| Crystal | Space group | Method | Remark | Formation energy [eV per atom] |
|---|---|---|---|---|
| Cu<sub>8</sub>Ga<sub>3</sub>InSc<sub>2</sub>Ti<sub>2</sub> | I4/mmm | DFT-PBEsol | - | -0.13 |
| AlS | Pnnm | DFT-r2SCAN | - | -0.99 |
| orthorhombic copper germanate | Pmma | r²SCAN+D3(BJ) | - | -1.39 |
| BiMg<sub>3</sub>Y<sub>4</sub> | R-3m | BEEF-vdW | doubtful: it includes the strain energy of another functional's geometry | -0.24 |
| Hf8Ru2CoRh | I4/mmm | DFT-r2SCAN | - | -0.49 |
| O<sub>4</sub>TaTi | P2/c | DFT-HSE06 | doubtful: it includes the strain energy of another functional's geometry | -3.04 |
| C<sub>2</sub>Nb<sub>3</sub>Ta | Pmn2<sub>1</sub> | DFT-r2SCAN | - | -0.66 |
| BiSb<sub>3</sub>Sc<sub>5</sub>Te | Cmcm | PET-OMat-S (machine-learned potential) | - | -0.92 |
| AgBaGaMg | R3m | DFT (LDA) | doubtful: it includes the strain energy of another functional's geometry | -0.30 |
| HgSe<sub>2</sub>Zn | Pmn2<sub>1</sub> | PET-MAD-S 1.6 (machine-learned potential) | - | -0.55 |
| Ba4ZnHgAsP3 | P1 | DFT-r2SCAN | doubtful: it includes the strain energy of another functional's geometry | -1.04 |
| SrAgAl2Si | Imm2 | DFT (LDA) | doubtful: it includes the strain energy of another functional's geometry | -0.35 |